When P at the Si site with added H near the interface of a HfO₂/SiO₂ bilayer on Si₀.₇₅Ge₀.₂₅(001) strained to match Si (2.1 Å into the Si₀.₇₅Ge₀.₂₅ from interface 1, its upper (001) face against SiO₂) is calculated with HSE06 (remark: one site in one model; shallow levels aren't counted; includes a wider rearrangement of the stack), the thermodynamically stable charge state for all Fermi levels in the Si₀.₇₅Ge₀.₂₅ gap is 0.00 e.

We ran r2SCAN on Ge on Si's site near the interface of SiO2 on Si0.75Ge0.25(001) strained to Si (within a-SiO₂, 2.2 Å beyond interface 1, first shell of 4 O) (remark: one site in one model; shallow levels aren't counted) and found that its thermodynamically stable charge state for all Fermi levels in the Si₀.₇₅Ge₀.₂₅ gap is 0.00 e.

When In on Si's site near the interface of pseudomorphic Si0.75Ge0.25 on Si(001) (z = 3.4 Å into Si, with z = 0 at interface 1) is calculated with HISS (remark: one site in one model; shallow levels aren't counted), the thermodynamically stable charge state for all Fermi levels in the Si₀.₇₅Ge₀.₂₅ gap is -1 e.